Calculated properties

* Al2Ca in Fd-3m, stoichiometric crystal: PBEsol + transition-state theory with r2SCAN vibrations (remark: the same calculation in r2SCAN missed its lab check on diffusion in compounds; a lower path may exist) E<sub>a</sub> of the net-transport (non-tracer) diffusivity of Al at 300 °C 2.09 eV, log10 of the mass-transport (non-tracer) diffusion coefficient of Al in cm²/s at 100 °C -29.0, log10 of the mass-transport (non-tracer) diffusion coefficient of Al in cm²/s at 300 °C -19.1, log10 of the mass-transport (non-tracer) diffusion coefficient of Al in cm²/s at 400 °C -16.4